Task: estimate the r2SCAN meta-GGA result for LiSm2OsO6 (P2_1/c, #14).
Answer: average on-site force constant of Li 50 N/m, average on-site force constant of Sm 207 N/m, average on-site force constant of Os 660 N/m and average on-site force constant of O 195 N/m